Computed values

According to DFT (PBEsol), La6PtSe5 (010) (C2/m) (12.8 Å film) has a near-Fermi-level density of states (DOS, window half-width ≈ 0.2 eV) of 0.747 states/eV per atom.
According to hybrid DFT (HSE06), CaYRhGa (010) (Amm2) (6.0 Å film) (remark: doubtful: it includes the strain energy of another functional's geometry) has a surface energy of 0.97 J m⁻².
At the hybrid DFT (HSE06) level, Ba2MgS2I2 (I4/mmm) shows a Hill shear modulus of 18.77 GPa, a Hill-averaged Young's modulus of 47.14 GPa, a second-order elastic constant C11 of 68.92 GPa, a second-order elastic constant C12 of 27.97 GPa, a second-order elastic constant C13 of 16.16 GPa and a second-order elastic constant C33 of 43.04 GPa.
According to DFT (PBEsol), BaZnTiSe4 (P4/nbm) has a heat of formation of -1.24 eV atom⁻¹.
At the hybrid DFT (HSE06) level, Li3LaAs2 (10-10) (P-3m1) (14.9 Å film) shows a calculated E_gap of 0.86 eV.
At the hybrid DFT (HSE06) level, neutral Lu_{i} in Lu2O2Se (lutetium oxyselenide) (P6_3/mmc) (30-atom cell) shows a calculated max. energy gap near EF of 1.553 eV, a calculated E_LUMO − E_HOMO of 0.000 eV, a total spin magnetic moment of the cell of 1 μB and a maximum site-projected spin moment of 0.025 μB.
According to DFT-LDA, Hf_{Bi} (3-fold site) in CaBi2TiO6 (R3) (1 in 6) has a total spin magnetic moment of the cell of 1 μB and a maximum site-projected spin moment of 0.270 μB.
At the PBEsol+DMFT level, Fe3ZnC (Pm-3m) shows a maximum long-time d-shell magnetic moment in the paramagnetic phase of 1.217 μB and an instantaneous d-shell moment (maximum over sites) of 2.049 μB.